| Crystal | Symmetry | Method | Remark | ΔH_f [eV/atom] |
|---|---|---|---|---|
| Sr2IrPtCN | F222 | MS-B86bl | - | -0.33 |
| TiNb2Ga | P42/mmc | optB88-vdW | doubtful: it includes the strain energy of another functional's geometry | -0.20 |
| Cd7Se5Te2 | R3m | PBEsol+D3(BJ) | doubtful: it includes the strain energy of another functional's geometry | -0.37 |
| ordered AlAs0.6P0.4 | #160 | WC | doubtful: it includes the strain energy of another functional's geometry | -0.52 |
| PoGa2Te4 | #87 | DFT-LDA | - | -0.24 |
| Si2Sn | #129 | r2SCAN meta-GGA | - | 0.34 |
| Cu4CdO5 | #119 | DFT-LDA | doubtful: it includes the strain energy of another functional's geometry | -0.76 |
| ordered Cd0.6Hg0.4Te | #160 | r2SCAN meta-GGA | - | -0.42 |
| ZnIrNb | #187 | r2SCAN meta-GGA | - | -0.41 |
| SbSCl | P3m1 | r2SCAN+D3(BJ) | - | -0.60 |
| BaAuZnIn | R3m | MS-B86bl | doubtful: it includes the strain energy of another functional's geometry | -0.46 |
| AgNa2Sb | #63 | r2SCAN meta-GGA | - | -0.45 |
| MoNbAs2 | #156 | DFT-LDA | - | -0.49 |
| Li4RbCsSb2 | #25 | DFT (PBEsol) | - | -0.57 |
| Au4Sn3 | I4/mmm | r2SCAN+SOC | - | 0.03 |
| LaYCu2O2Te2 | P4mm | WC | doubtful: it includes the strain energy of another functional's geometry | -1.89 |